Relaxed structures from a DFT study of Fe on Hf's site in free-standing monolayer 1T-HfSe2

They can include metastable forms and reference structures, such as a clean host or a free molecule. Learned potentials proposed many of the starting structures, and made any amorphous part.

A slab (FeHf35Se72, charge +1, net moment 5 μB), relaxed in r2SCAN+rVV10:
108
Lattice="22.5286 0 0 -11.2643 19.5103 0 0 0 19" pbc="T T F"
Se 1.847 1.066 7.856
Se 5.659 1.092 7.856
Se 9.399 1.082 7.92
Se -0.033 4.328 7.892
Se 7.533 4.349 7.898
Se 11.284 4.34 7.934
Se 18.782 4.301 7.948
Se 3.775 4.355 7.857
Se -1.884 7.578 7.929
Se 1.874 7.588 7.915
Se 5.636 7.599 7.921
Se 9.4 7.603 7.934
Se 13.151 7.593 7.945
Se 16.903 7.58 7.943
Se -3.758 10.837 7.933
Se -0.002 10.838 7.93
Se 3.758 10.849 7.942
Se 15.015 10.851 7.943
Se -5.644 14.089 7.929
Se -1.879 14.089 7.93
Se 13.114 14.117 7.949
Se -7.532 17.317 7.892
Se -3.755 17.34 7.913
Se 0.011 17.34 7.941
Se 13.164 1.079 7.954
Se 16.953 1.053 8.004
Se 15.038 4.325 7.957
Se 7.515 10.861 7.954
Se 11.264 10.861 7.958
Se 1.884 14.094 7.952
Se 5.638 14.111 7.983
Se 9.388 14.155 8.005
Se 3.776 17.338 7.983
Se 7.518 17.346 8.041
Se 20.744 0.982 8.059
Se 11.222 17.473 8.061
Hf 3.738 0.034 9.35
Hf 1.895 3.219 9.351
Hf 5.637 3.255 9.426
Fe 0.01 -0.001 9.493
Hf 7.502 -0.001 9.465
Hf 11.265 0 9.495
Hf 15.029 0.002 9.525
Hf -1.856 3.214 9.501
Hf 16.91 3.238 9.525
Hf 9.391 3.252 9.471
Hf 13.148 3.251 9.505
Hf -3.744 6.486 9.496
Hf 0.006 6.483 9.47
Hf 3.749 6.496 9.466
Hf 7.512 6.506 9.471
Hf 11.269 6.506 9.495
Hf 15.026 6.501 9.503
Hf -1.879 9.748 9.487
Hf 1.874 9.749 9.485
Hf -5.632 9.754 9.495
Hf 5.632 9.755 9.495
Hf 9.39 9.76 9.505
Hf 13.142 9.764 9.503
Hf -7.519 13.022 9.497
Hf -3.762 13.011 9.486
Hf -0.005 13.004 9.492
Hf 3.752 13.003 9.517
Hf 7.514 13.013 9.525
Hf 11.255 13.028 9.527
Hf -9.406 16.291 9.502
Hf -5.646 16.275 9.467
Hf -1.884 16.258 9.484
Hf 1.872 16.259 9.517
Hf 5.624 16.255 9.571
Hf 9.361 16.294 9.654
Hf 7.528 19.476 9.651
Se 0.042 2.037 10.943
Se -9.479 18.529 10.943
Se 3.749 2.163 10.958
Se 7.491 2.172 11.009
Se 11.254 2.17 11.047
Se -1.852 5.398 11.048
Se 1.876 5.357 10.993
Se 5.627 5.401 11.009
Se 9.38 5.416 11.036
Se -3.752 8.663 11.048
Se 0 8.652 11.035
Se 3.748 8.65 11.037
Se 7.506 8.661 11.048
Se -5.639 11.932 11.048
Se -1.887 11.918 11.043
Se -7.515 15.21 11.048
Se -3.771 15.185 11.034
Se -1.899 18.431 11.036
Se -5.685 18.456 10.992
Se 15.017 2.171 11.077
Se 18.795 2.194 11.105
Se 13.142 5.421 11.058
Se 16.906 5.422 11.064
Se 11.265 8.671 11.059
Se 15.023 8.673 11.057
Se 1.863 11.908 11.055
Se 5.626 11.911 11.069
Se 9.387 11.92 11.078
Se 13.149 11.93 11.064
Se -0.02 15.17 11.054
Se 3.728 15.159 11.093
Se 7.485 15.153 11.141
Se 11.298 15.18 11.106
Se 1.864 18.428 11.069
Se 5.602 18.418 11.139
Se 9.416 18.444 11.144

A slab (FeHf35Se72, charge +2, net moment 4 μB), relaxed in HSE06:
108
Lattice="22.623 0 0 -11.3115 19.5921 0 0 0 19" pbc="T T F"
Se 1.838 1.122 7.821
Se 5.717 1.138 7.83
Se 3.938 4.476 7.789
Se -7.532 17.383 7.781
Se 9.437 1.113 7.92
Se 13.175 1.099 7.934
Se 16.905 1.114 7.904
Se 18.818 4.314 7.948
Se 15.017 4.389 7.94
Se -5.648 14.109 7.887
Se -1.87 14.117 7.925
Se 13.171 14.092 7.899
Se -3.749 17.406 7.867
Se 0.009 17.405 7.928
Se 11.258 17.467 7.9
Se 20.792 0.993 7.961
Se -0.053 4.227 8.035
Se 7.572 4.406 7.956
Se 11.287 4.388 7.964
Se -1.882 7.555 7.991
Se 1.887 7.597 7.995
Se 13.173 7.637 7.985
Se 16.982 7.583 7.979
Se 5.684 7.661 8.01
Se 9.423 7.655 8.021
Se -3.758 10.838 7.954
Se 0.004 10.849 7.972
Se 3.786 10.876 8.019
Se 7.553 10.92 8.045
Se 11.29 10.894 8.011
Se 15.078 10.851 7.955
Se 1.895 14.129 7.968
Se 5.676 14.14 8.019
Se 9.423 14.133 7.961
Se 3.771 17.404 7.956
Se 7.552 17.431 7.989
Hf 2.17 3.381 9.159
Fe -11.199 19.522 9.192
Hf 3.803 0.01 9.264
Hf 18.708 0.034 9.441
Hf 9.441 16.209 9.423
Hf -9.4 16.313 9.359
Hf -5.647 16.314 9.391
Hf -3.766 19.566 9.424
Hf 20.585 3.196 9.491
Hf 5.771 3.266 9.485
Hf 9.458 3.269 9.518
Hf 13.168 3.278 9.515
Hf 16.88 3.285 9.489
Hf 0 6.475 9.542
Hf 15.063 6.537 9.536
Hf -5.656 9.793 9.515
Hf -1.88 9.762 9.529
Hf 1.866 9.791 9.541
Hf 13.209 9.785 9.548
Hf -3.762 13.04 9.478
Hf -0.01 13.044 9.52
Hf -7.522 13.061 9.464
Hf -1.888 16.303 9.462
Hf 1.867 16.313 9.508
Hf 5.629 16.331 9.532
Hf -0.03 19.579 9.482
Hf 3.691 19.588 9.496
Hf 11.305 6.547 9.566
Hf 18.834 6.529 9.563
Hf 3.81 6.609 9.56
Hf 7.566 6.552 9.586
Hf 5.666 9.817 9.593
Hf 9.44 9.807 9.612
Hf 7.515 13.05 9.623
Hf 11.357 13.032 9.57
Hf 3.748 13.066 9.551
Se -9.504 18.567 10.776
Se 3.704 2.167 10.883
Se -5.73 18.518 10.928
Se 7.524 2.135 11.042
Se 1.927 5.288 10.983
Se -5.656 11.981 11.047
Se -3.802 15.247 10.999
Se -7.551 15.284 10.971
Se 11.334 15.323 11.013
Se -1.923 18.492 11.019
Se -0.583 1.289 11.139
Se 11.289 2.156 11.07
Se 15.033 2.167 11.058
Se 18.699 2.188 11.055
Se -1.871 5.314 11.083
Se 5.657 5.407 11.075
Se 9.432 5.425 11.115
Se 13.192 5.433 11.096
Se 16.939 5.43 11.083
Se -3.768 8.679 11.097
Se -0.002 8.651 11.094
Se 3.761 8.703 11.134
Se 11.332 8.716 11.136
Se 15.088 8.716 11.096
Se -1.899 11.955 11.065
Se 1.868 11.964 11.099
Se 9.45 12.011 11.141
Se 13.234 12.008 11.09
Se -0.024 15.236 11.056
Se 3.76 15.256 11.095
Se 7.604 15.339 11.098
Se 1.861 18.501 11.062
Se 5.644 18.527 11.067
Se 7.54 8.716 11.153
Se 5.647 12.005 11.156
Se 9.409 18.895 11.219

A slab (FeHf35Se72, net moment 4 μB), relaxed in HSE06:
108
Lattice="22.623 0 0 -11.3115 19.5921 0 0 0 19" pbc="T T F"
Se 1.85 1.067 7.86
Se 5.687 1.097 7.86
Se 9.437 1.085 7.924
Se -0.036 4.351 7.898
Se 3.793 4.377 7.861
Se 7.564 4.367 7.901
Se 11.33 4.358 7.937
Se -1.894 7.611 7.942
Se 1.881 7.62 7.923
Se 5.658 7.631 7.925
Se 9.439 7.633 7.938
Se -3.775 10.882 7.949
Se -0.005 10.883 7.942
Se 3.771 10.892 7.946
Se -5.667 14.146 7.942
Se -1.89 14.146 7.941
Se -7.562 17.384 7.898
Se -3.771 17.411 7.922
Se 0.007 17.411 7.945
Se 13.217 1.084 7.955
Se 17.023 1.059 8.006
Se 15.099 4.346 7.964
Se 18.858 4.323 7.956
Se 13.208 7.626 7.955
Se 16.975 7.613 7.957
Se 7.547 10.904 7.956
Se 11.313 10.904 7.965
Se 15.08 10.895 7.958
Se 1.887 14.151 7.957
Se 5.659 14.167 7.983
Se 9.429 14.213 8.007
Se 13.172 14.17 7.958
Se 3.787 17.41 7.982
Se 7.548 17.418 8.044
Se 20.821 0.994 8.055
Se 11.272 17.533 8.057
Hf 3.754 0.038 9.347
Hf 1.907 3.23 9.347
Hf 5.664 3.272 9.431
Hf 7.533 0 9.471
Hf 11.311 0 9.496
Hf 15.089 0.001 9.526
Hf -1.865 3.228 9.506
Hf 9.431 3.266 9.473
Hf 13.204 3.266 9.509
Hf 16.982 3.252 9.531
Hf -3.76 6.513 9.509
Hf 0.007 6.508 9.48
Hf 3.765 6.524 9.472
Hf 7.545 6.536 9.474
Hf 11.317 6.533 9.499
Hf 15.09 6.529 9.514
Hf -5.655 9.796 9.512
Hf -1.887 9.787 9.502
Hf 1.88 9.789 9.493
Hf 5.655 9.795 9.497
Hf 9.432 9.802 9.509
Hf 13.198 9.805 9.514
Hf -7.549 13.077 9.51
Hf -3.778 13.065 9.502
Hf -0.005 13.058 9.502
Hf 3.766 13.056 9.519
Hf 7.545 13.065 9.525
Hf 11.305 13.082 9.533
Hf -5.672 16.344 9.477
Hf -1.894 16.325 9.492
Hf 1.878 16.326 9.519
Hf -9.445 16.359 9.508
Fe 11.305 19.585 9.505
Hf 5.644 16.321 9.566
Hf 9.399 16.357 9.655
Hf 7.555 19.557 9.651
Se 0.042 2.055 10.95
Se -9.51 18.601 10.95
Se 3.766 2.173 10.956
Se 7.526 2.183 11.013
Se 11.302 2.179 11.049
Se 1.887 5.377 10.997
Se 5.653 5.425 11.014
Se 9.421 5.439 11.039
Se 0.004 8.689 11.045
Se 3.767 8.688 11.042
Se -3.785 15.251 11.044
Se -5.711 18.537 10.996
Se -1.904 18.51 11.04
Se 15.079 2.178 11.079
Se 18.872 2.203 11.109
Se -1.858 5.42 11.057
Se 13.196 5.443 11.065
Se 16.977 5.443 11.074
Se -3.766 8.698 11.063
Se 7.538 8.698 11.05
Se 11.312 8.707 11.065
Se 15.085 8.709 11.069
Se -5.662 11.983 11.063
Se -1.892 11.969 11.057
Se 1.875 11.96 11.061
Se 5.652 11.962 11.07
Se 9.425 11.97 11.08
Se 13.204 11.981 11.074
Se -0.017 15.236 11.061
Se 3.747 15.225 11.093
Se 7.516 15.215 11.139
Se 11.344 15.241 11.111
Se -7.544 15.274 11.058
Se 1.873 18.506 11.07
Se 5.624 18.495 11.138
Se 9.463 18.526 11.14

A slab (FeHf35Se72, net moment 2 μB), relaxed in HSE06:
108
Lattice="22.623 0 0 -11.3115 19.5921 0 0 0 19" pbc="T T F"
Se 5.635 1.079 7.937
Se 9.419 1.081 7.942
Se 13.203 1.081 7.94
Se 16.989 1.078 7.934
Se 3.761 4.338 7.925
Se 18.863 4.339 7.923
Se 0.001 4.355 7.927
Se 7.538 4.352 7.933
Se 11.311 4.352 7.932
Se 15.085 4.352 7.931
Se -1.883 7.615 7.946
Se 1.883 7.615 7.946
Se 5.647 7.617 7.94
Se 9.424 7.622 7.934
Se 13.199 7.623 7.933
Se 16.976 7.618 7.939
Se -3.768 10.887 7.95
Se 3.768 10.886 7.949
Se 7.54 10.897 7.942
Se 11.312 10.895 7.938
Se 15.083 10.898 7.943
Se 9.436 14.184 7.948
Se 13.188 14.185 7.949
Se -0.001 17.411 7.95
Se 1.776 1.02 7.996
Se 20.848 1.02 7.995
Se 0 10.884 7.95
Se -5.659 14.158 7.955
Se -1.886 14.151 7.954
Se 1.886 14.15 7.952
Se 5.659 14.157 7.953
Se -7.548 17.411 7.954
Se -3.778 17.413 7.953
Se 3.778 17.412 7.95
Se 7.55 17.411 7.952
Se 11.312 17.556 8.031
Fe 0 0 9.502
Hf 3.732 0 9.501
Hf 7.527 0 9.501
Hf 11.312 0 9.499
Hf 15.097 0 9.498
Hf 18.891 0 9.499
Hf 1.876 3.236 9.472
Hf 20.747 3.235 9.471
Hf 5.647 3.256 9.486
Hf 9.423 3.264 9.488
Hf 13.199 3.263 9.487
Hf 16.975 3.256 9.483
Hf -3.764 6.519 9.496
Hf 0 6.514 9.501
Hf 3.765 6.519 9.497
Hf 7.539 6.528 9.489
Hf 11.312 6.531 9.487
Hf 15.085 6.528 9.487
Hf -5.656 9.796 9.499
Hf -1.884 9.791 9.507
Hf 1.884 9.791 9.506
Hf 5.656 9.796 9.498
Hf 9.428 9.801 9.491
Hf 13.195 9.801 9.491
Hf -7.547 13.073 9.503
Hf -3.773 13.064 9.51
Hf 0 13.061 9.51
Hf 3.773 13.064 9.508
Hf 7.547 13.072 9.501
Hf 11.311 13.078 9.498
Hf -5.664 16.336 9.516
Hf -1.888 16.329 9.511
Hf 1.888 16.328 9.509
Hf 5.664 16.336 9.513
Hf -9.435 16.355 9.531
Hf 9.434 16.356 9.53
Se 0 2.038 10.972
Se 3.763 2.181 11.048
Se 7.535 2.18 11.048
Se 11.312 2.181 11.048
Se 15.089 2.179 11.046
Se 18.86 2.181 11.047
Se 5.653 5.435 11.045
Se 9.426 5.442 11.045
Se 13.198 5.442 11.044
Se 16.97 5.435 11.043
Se 7.543 8.706 11.048
Se 11.312 8.708 11.047
Se 15.08 8.705 11.048
Se -9.536 18.572 11.007
Se 9.534 18.571 11.007
Se -1.877 5.409 11.05
Se 1.876 5.409 11.051
Se -3.772 8.695 11.055
Se 0 8.698 11.059
Se 3.772 8.696 11.055
Se -5.664 11.975 11.059
Se -1.887 11.969 11.065
Se 1.888 11.97 11.063
Se 5.664 11.975 11.058
Se 9.428 11.977 11.052
Se 13.195 11.976 11.053
Se -3.773 15.24 11.068
Se 0.001 15.24 11.066
Se 3.773 15.24 11.065
Se 11.311 15.236 11.074
Se -7.551 15.253 11.077
Se 7.55 15.253 11.075
Se -5.677 18.513 11.066
Se -1.891 18.511 11.058
Se 1.892 18.51 11.056
Se 5.676 18.513 11.063

A slab (FeHf35Se72, net moment 6 μB), relaxed in HSE06:
108
Lattice="22.623 0 0 -11.3115 19.5921 0 0 0 19" pbc="T T F"
Se 1.848 1.068 7.948
Se 5.649 1.081 7.932
Se 9.424 1.079 7.938
Se 13.198 1.079 7.937
Se 16.973 1.081 7.93
Se 20.776 1.068 7.947
Se 0 4.359 7.936
Se 3.759 4.352 7.934
Se 7.538 4.352 7.925
Se 11.311 4.35 7.924
Se 15.084 4.353 7.923
Se 18.865 4.353 7.933
Se 5.646 7.622 7.939
Se 9.423 7.62 7.923
Se 13.2 7.62 7.923
Se 16.977 7.623 7.938
Se 7.533 10.889 7.935
Se 11.311 10.885 7.92
Se 15.09 10.89 7.936
Se 5.648 14.154 7.949
Se 9.421 14.159 7.925
Se 13.202 14.16 7.926
Se -7.535 17.414 7.93
Se 7.535 17.414 7.928
Se 11.312 17.456 7.938
Se -1.878 7.622 7.955
Se 1.878 7.622 7.955
Se -3.762 10.888 7.957
Se 0 10.886 7.968
Se 3.762 10.888 7.957
Se -1.883 14.149 7.967
Se 1.883 14.148 7.966
Se -5.649 14.155 7.951
Se -3.771 17.408 7.952
Se 0 17.407 7.956
Se 3.77 17.408 7.95
Fe 0 0 9.485
Hf 3.706 0.001 9.489
Hf 7.516 0.001 9.498
Hf 11.312 0.002 9.5
Hf 15.107 0.001 9.496
Hf 18.917 0.002 9.487
Hf -1.853 3.21 9.492
Hf 1.851 3.21 9.493
Hf 5.635 3.254 9.475
Hf 9.419 3.262 9.481
Hf 13.202 3.262 9.48
Hf 16.986 3.255 9.473
Hf -3.757 6.509 9.499
Hf 0 6.511 9.518
Hf 3.757 6.509 9.501
Hf 7.533 6.528 9.481
Hf 11.311 6.531 9.477
Hf 15.089 6.529 9.48
Hf -5.656 9.797 9.5
Hf -1.886 9.791 9.524
Hf 1.886 9.791 9.524
Hf 5.656 9.797 9.501
Hf 9.425 9.804 9.478
Hf 13.197 9.805 9.478
Hf -7.554 13.084 9.494
Hf -3.779 13.067 9.521
Hf 0 13.064 9.529
Hf 3.778 13.067 9.52
Hf 7.554 13.084 9.493
Hf 11.311 13.086 9.466
Hf -5.676 16.341 9.516
Hf -1.892 16.333 9.521
Hf 1.891 16.333 9.52
Hf 5.675 16.341 9.514
Hf -9.459 16.384 9.484
Hf 9.458 16.385 9.484
Se 0 2.137 11.034
Se 7.536 2.187 11.045
Se 11.312 2.188 11.046
Se 15.087 2.187 11.043
Se 18.851 2.179 11.05
Se 5.66 5.438 11.045
Se 9.427 5.446 11.037
Se 13.196 5.446 11.036
Se 16.963 5.437 11.043
Se 7.549 8.707 11.045
Se 11.311 8.71 11.035
Se 15.074 8.707 11.045
Se 9.435 11.977 11.039
Se 13.187 11.977 11.039
Se 11.311 15.24 11.043
Se -9.466 18.528 11.027
Se 9.465 18.528 11.026
Se 3.771 2.179 11.052
Se -1.888 5.43 11.06
Se 1.887 5.43 11.06
Se -3.778 8.702 11.063
Se 0 8.704 11.078
Se 3.778 8.702 11.063
Se -5.669 11.975 11.061
Se -1.89 11.974 11.08
Se 1.89 11.974 11.08
Se 5.668 11.975 11.06
Se -7.557 15.247 11.053
Se -3.777 15.245 11.074
Se 0 15.246 11.079
Se 3.777 15.245 11.072
Se 7.557 15.247 11.051
Se -5.668 18.516 11.057
Se -1.889 18.517 11.062
Se 1.889 18.517 11.06
Se 5.667 18.516 11.055

A slab (FeHf35Se72, charge -1, net moment 5 μB), relaxed in r2SCAN+rVV10:
108
Lattice="22.5286 0 0 -11.2643 19.5103 0 0 0 19" pbc="T T F"
Se 1.84 1.062 7.95
Se 5.624 1.075 7.933
Se 9.384 1.076 7.939
Se 13.143 1.077 7.939
Se 16.903 1.078 7.93
Se 20.689 1.063 7.947
Se 0 4.341 7.934
Se 3.744 4.333 7.931
Se 7.508 4.335 7.926
Se 11.264 4.334 7.93
Se 15.02 4.337 7.93
Se 18.783 4.336 7.934
Se 5.624 7.59 7.937
Se 9.386 7.589 7.93
Se 13.145 7.59 7.936
Se 16.904 7.592 7.948
Se 7.505 10.844 7.939
Se 11.267 10.841 7.932
Se 15.026 10.845 7.95
Se 5.628 14.096 7.948
Se 9.386 14.099 7.933
Se 13.146 14.1 7.939
Se -7.506 17.339 7.937
Se 3.757 17.337 7.948
Se 7.507 17.34 7.93
Se -1.872 7.589 7.956
Se 1.869 7.589 7.951
Se -3.751 10.842 7.962
Se -0.002 10.839 7.963
Se 3.748 10.842 7.952
Se -5.629 14.095 7.958
Se -1.879 14.089 7.964
Se 1.875 14.09 7.959
Se -3.759 17.335 7.953
Se -0.002 17.335 7.952
Se 11.266 17.385 7.95
Fe -0.001 -0.002 9.485
Hf 3.689 0 9.491
Hf 7.483 0.001 9.496
Hf 11.264 0 9.498
Hf 15.045 0.001 9.494
Hf 18.838 0.001 9.484
Hf -1.845 3.194 9.488
Hf 1.844 3.194 9.488
Hf 5.611 3.24 9.472
Hf 9.379 3.247 9.482
Hf 13.148 3.247 9.483
Hf 16.916 3.241 9.473
Hf -3.741 6.48 9.502
Hf 0 6.479 9.518
Hf 3.742 6.48 9.494
Hf 7.501 6.5 9.481
Hf 11.264 6.504 9.484
Hf 15.027 6.501 9.489
Hf -1.879 9.746 9.521
Hf 1.878 9.747 9.515
Hf -5.632 9.755 9.51
Hf 5.632 9.755 9.497
Hf 9.386 9.763 9.484
Hf 13.143 9.765 9.491
Hf -7.523 13.03 9.505
Hf -3.763 13.01 9.522
Hf -0.001 13.007 9.52
Hf 3.762 13.01 9.512
Hf 7.523 13.029 9.494
Hf 11.263 13.031 9.478
Hf -9.421 16.315 9.493
Hf -5.654 16.271 9.52
Hf -1.885 16.264 9.516
Hf 1.883 16.264 9.512
Hf 5.651 16.27 9.511
Hf 9.418 16.316 9.488
Se 0 2.121 11.024
Se 3.755 2.169 11.047
Se 7.504 2.174 11.041
Se 11.264 2.174 11.044
Se 15.024 2.173 11.041
Se 18.774 2.166 11.046
Se 5.634 5.412 11.04
Se 9.385 5.419 11.038
Se 13.14 5.418 11.041
Se 16.894 5.409 11.047
Se 7.514 8.668 11.043
Se 11.262 8.671 11.042
Se 9.393 11.925 11.043
Se 13.132 11.925 11.049
Se 11.263 15.176 11.05
Se 5.645 18.436 11.05
Se -9.428 18.451 11.027
Se 9.426 18.45 11.023
Se -1.878 5.402 11.056
Se 1.881 5.404 11.053
Se -3.759 8.663 11.064
Se 0.002 8.665 11.07
Se 3.761 8.663 11.054
Se 15.012 8.667 11.053
Se -5.641 11.923 11.065
Se -1.879 11.922 11.074
Se 1.882 11.922 11.068
Se 5.641 11.922 11.054
Se -7.524 15.183 11.06
Se -3.758 15.179 11.072
Se 0.002 15.179 11.069
Se 3.76 15.178 11.064
Se 7.523 15.181 11.051
Se -5.644 18.437 11.056
Se -1.881 18.436 11.056
Se 1.882 18.435 11.053

A slab (FeHf35Se72, charge -1, net moment 3 μB), relaxed in r2SCAN+rVV10:
108
Lattice="22.5286 0 0 -11.2643 19.5103 0 0 0 19" pbc="T T F"
Se 1.891 1.092 7.783
Se 3.779 4.371 7.85
Se 5.673 1.086 7.852
Se 9.404 1.076 7.926
Se -0.039 4.336 7.882
Se 11.286 4.338 7.931
Se 7.537 4.351 7.889
Se -1.881 7.584 7.94
Se 1.871 7.595 7.926
Se 5.634 7.607 7.926
Se 9.399 7.605 7.932
Se 13.153 7.595 7.943
Se 16.907 7.584 7.948
Se -5.639 14.091 7.945
Se -7.529 17.308 7.888
Se -3.753 17.332 7.929
Se 16.954 1.041 8.018
Se 13.163 1.072 7.964
Se 15.038 4.323 7.956
Se 18.781 4.303 7.951
Se -3.754 10.841 7.951
Se -0.002 10.842 7.956
Se 3.753 10.854 7.962
Se 7.511 10.864 7.964
Se 11.262 10.863 7.958
Se 15.02 10.853 7.951
Se -1.877 14.088 7.958
Se 1.881 14.094 7.982
Se 5.63 14.114 8.005
Se 13.117 14.116 7.957
Se 9.379 14.163 8.02
Se 0.011 17.334 7.963
Se 3.773 17.33 8.005
Se 20.732 0.983 8.053
Se 7.519 17.346 8.065
Se 11.217 17.465 8.06
Hf 3.684 0.042 9.322
Hf 1.879 3.173 9.318
Hf 5.628 3.249 9.403
Hf 7.482 -0.001 9.469
Hf 11.265 0.001 9.505
Hf 15.047 0.002 9.538
Hf -1.831 3.169 9.496
Hf 9.388 3.248 9.463
Hf 13.155 3.248 9.502
Hf 16.927 3.227 9.516
Hf -3.734 6.469 9.499
Hf 0.007 6.463 9.483
Hf 3.741 6.481 9.468
Hf 7.507 6.507 9.464
Hf 11.27 6.507 9.487
Hf 15.033 6.499 9.497
Hf -1.879 9.741 9.507
Hf 1.874 9.742 9.505
Hf -5.632 9.755 9.502
Hf 5.632 9.755 9.504
Hf 9.391 9.769 9.503
Hf 13.144 9.771 9.499
Hf -7.529 13.042 9.504
Hf -3.769 13.013 9.51
Hf -0.005 13.004 9.522
Hf 3.757 13.004 9.544
Hf 7.524 13.029 9.538
Hf 11.257 13.048 9.52
Hf -9.435 16.341 9.505
Hf -5.665 16.286 9.489
Hf -1.892 16.263 9.508
Hf 1.874 16.264 9.545
Fe 11.26 19.508 9.502
Hf 5.635 16.262 9.6
Hf 9.383 16.338 9.681
Hf 7.581 19.471 9.676
Se 0.048 2.045 10.94
Se 3.746 2.164 10.935
Se -9.469 18.53 10.945
Se 7.49 2.182 11.001
Se 11.254 2.178 11.046
Se 1.884 5.347 10.982
Se -1.853 5.395 11.045
Se 5.633 5.396 11
Se 9.383 5.417 11.026
Se 0.002 8.647 11.048
Se 3.754 8.646 11.044
Se 7.512 8.657 11.046
Se -1.9 18.439 11.045
Se -5.692 18.471 10.986
Se 15.02 2.179 11.078
Se 18.796 2.202 11.114
Se 13.143 5.424 11.051
Se 16.905 5.42 11.06
Se -3.756 8.658 11.054
Se 11.268 8.67 11.052
Se 15.019 8.671 11.054
Se -5.644 11.928 11.056
Se -1.889 11.915 11.063
Se 1.866 11.906 11.076
Se 5.631 11.905 11.082
Se 9.394 11.918 11.08
Se 13.146 11.929 11.064
Se -7.518 15.209 11.052
Se -3.774 15.188 11.052
Se -0.02 15.173 11.078
Se 3.73 15.161 11.117
Se 11.303 15.176 11.119
Se 1.861 18.436 11.082
Se 7.488 15.143 11.152
Se 5.595 18.426 11.151
Se 9.376 18.421 11.217

A slab (FeHf35Se72, charge -1, net moment 5 μB), relaxed in HSE06:
108
Lattice="22.623 0 0 -11.3115 19.5921 0 0 0 19" pbc="T T F"
Se 3.758 4.347 7.947
Se 7.537 4.349 7.935
Se 11.311 4.347 7.932
Se 15.085 4.347 7.93
Se 18.866 4.345 7.942
Se 0.001 4.353 7.949
Se -1.876 7.617 7.949
Se 5.647 7.62 7.941
Se 9.422 7.619 7.926
Se 13.198 7.618 7.921
Se 16.977 7.619 7.932
Se -3.763 10.89 7.943
Se 7.534 10.894 7.94
Se 11.309 10.89 7.923
Se 15.087 10.894 7.93
Se 9.422 14.167 7.944
Se 13.198 14.167 7.94
Se 1.848 1.065 7.973
Se 5.646 1.078 7.952
Se 9.423 1.078 7.951
Se 13.2 1.077 7.951
Se 16.977 1.075 7.951
Se 20.774 1.065 7.973
Se 1.879 7.617 7.953
Se 0.002 10.887 7.955
Se 3.766 10.89 7.952
Se -5.652 14.161 7.952
Se -1.883 14.154 7.959
Se 1.887 14.153 7.964
Se 5.652 14.161 7.961
Se -7.539 17.416 7.953
Se -3.775 17.411 7.962
Se 0.001 17.41 7.962
Se 3.776 17.41 7.966
Se 7.539 17.414 7.958
Se 11.311 17.459 7.973
Hf 3.704 -0.001 9.515
Hf 7.515 0 9.512
Hf 11.311 0 9.511
Hf 15.109 0 9.514
Hf 18.919 0 9.516
Hf -1.851 3.207 9.51
Hf 1.851 3.207 9.511
Hf 5.634 3.253 9.488
Hf 9.419 3.261 9.491
Hf 13.203 3.26 9.489
Hf 16.988 3.254 9.484
Hf -3.757 6.507 9.494
Hf 0 6.507 9.522
Hf 3.757 6.508 9.501
Hf 7.533 6.527 9.484
Hf 11.312 6.531 9.477
Hf 15.09 6.528 9.476
Hf -5.656 9.796 9.486
Hf -1.886 9.788 9.507
Hf 1.886 9.788 9.513
Hf 5.656 9.796 9.498
Hf 9.425 9.804 9.479
Hf 13.198 9.805 9.473
Hf -7.554 13.084 9.495
Hf -3.778 13.065 9.51
Hf 0 13.062 9.516
Hf 3.778 13.064 9.519
Hf 7.555 13.084 9.503
Hf 11.311 13.086 9.478
Hf -5.677 16.338 9.528
Hf -1.893 16.332 9.522
Hf 1.891 16.332 9.525
Hf 5.675 16.338 9.535
Hf -9.46 16.383 9.51
Hf 9.458 16.385 9.515
Fe -11.31 19.589 9.512
Se 5.66 5.439 11.05
Se 9.428 5.446 11.04
Se 13.198 5.447 11.036
Se 16.963 5.441 11.043
Se -3.778 8.704 11.049
Se 7.548 8.706 11.044
Se 11.314 8.708 11.032
Se 15.077 8.706 11.035
Se -5.664 11.968 11.05
Se 9.435 11.97 11.045
Se 13.191 11.969 11.04
Se 0 2.137 11.053
Se 3.773 2.18 11.069
Se 7.538 2.185 11.056
Se 11.312 2.186 11.054
Se 15.085 2.187 11.054
Se 18.849 2.182 11.068
Se -1.89 5.436 11.062
Se 1.888 5.434 11.065
Se -0.002 8.708 11.066
Se 3.776 8.703 11.057
Se -1.889 11.97 11.064
Se 1.886 11.97 11.069
Se 5.664 11.969 11.06
Se -7.552 15.236 11.065
Se -3.773 15.235 11.072
Se -0.001 15.237 11.075
Se 3.771 15.236 11.079
Se 7.553 15.238 11.071
Se 11.313 15.23 11.065
Se -9.463 18.522 11.054
Se -5.664 18.509 11.072
Se -1.888 18.51 11.069
Se 1.886 18.511 11.07
Se 5.663 18.512 11.076
Se 9.464 18.524 11.056
